DFT results

Crystal & Space group & Method & Result \\
\hline
FeK$_3$Se$_3$ & #14 & r²SCAN+rVV10 & density of states effective mass for electrons 14 m₀; effective density of states at the conduction band edge at 300 K 1.3e+21 cm^-3; energy of the next same-spin conduction band above the lowest conduction band 0.00 eV; m$_h$* 11 m₀; effective hole mass for density of states calculations 7.4 m₀; N$_v$ at 300 K 5e+20 cm^-3 \\
YSiS$_3$ & #14 & r2SCAN & density of states effective mass for electrons 3.5 m₀; effective density of states at the conduction band edge at 300 K 1.6e+20 cm^-3; energy separation to the next conduction band 0.00 eV; m$_h$* 1.2 m₀; effective hole mass for density of states calculations 1.4 m₀; N$_v$ at 300 K 4.2e+19 cm^-3 \\
Mg2GeO4 & Imma & r2SCAN & density of states effective mass for electrons 0.34 m₀; effective density of states at the conduction band edge at 300 K 5e+18 cm^-3; energy separation to the next conduction band 1.59 eV; m$_h$* 4.1 m₀; effective hole mass for density of states calculations 7.5 m₀; N$_v$ at 300 K 5.2e+20 cm^-3 \\
Hg2P3Cl & C2/c & r2SCAN & density of states effective mass for electrons 0.58 m₀; effective density of states at the conduction band edge at 300 K 1.1e+19 cm^-3; energy separation to the next conduction band 0.77 eV; m$_h$* 0.62 m₀; effective hole mass for density of states calculations 0.97 m₀; N$_v$ at 300 K 2.4e+19 cm^-3 \\